Calculated properties

formula, symmetry, system, method, result
BiSSbTe₂, R3m, "2D sheet, 1 layer", PBE+D3, ionization potential 5.2 eV
RuNiCu2Al4, Cmmm, -, DFT (r2SCAN), N(E) within ~0.4 eV of EF 0.364 states/eV per atom